First-principles data

We ran r2SCAN+D3(BJ) on SnPt$_{2}$S$_{4}$Se$_{2}$ (P3m1, trigonal) and found that its electron effective mass is 0.53 m₀. We ran SOGGA on CsZnBiBr6 (P312) and found that its electron effective mass is 0.87 m₀. When Cs$_{2}$CdS$_{2}$ (Ibam, orthorhombic) is calculated with r2SCAN, the electron effective mass is 0.31 m₀. When Cu$_{2}$B$_{2}$Te$_{3}$S (C2, monoclinic) is calculated with HSE06, the electron effective mass is 0.37 m₀. When AgTlSnCl$_{5}$F (P1, triclinic) is calculated with optB88-vdW (remark: doubtful), the electron effective mass is 2.88 m₀. When BeIn$_{2}$SiN$_{4}$ (I$\bar{4}$2m, tetragonal) is calculated with OFR2, the electron effective mass is 0.19 m₀. When BeMg$_{2}$ZnTe$_{4}$ (P$\bar{4}$2m, tetragonal) is calculated with PBEsol (remark: doubtful), the electron effective mass is 0.18 m₀. We ran PBEsol on RbSnH$_{2}$ (C2, monoclinic) and found that its electron effective mass is 0.43 m₀. We ran r2SCAN+rVV10 on YAgS$_{2}$ (P$\bar{4}$2$_{1}$m, tetragonal) and found that its electron effective mass is 0.49 m₀. We ran rVV10 on La2InSbTe6 (Cm) and found that its electron effective mass is 0.38 m₀. When PbSbO$_{2}$F (P2$_{1}$/m, monoclinic) is calculated with PBEsol, the electron effective mass is 0.58 m₀. We ran HISS+SOC on BaSrS2O8 (R-3) and found that its electron effective mass is 0.49 m₀.